DFT results

* gaseous Co(vtms)(CO)2(NO), name: dicarbonyl(nitrosyl)(vinyltrimethylsilane)cobalt: ωB97X-D3(BJ) largest C-Co-vtms angle 105 degrees, N-Co-vtms angle 116 degrees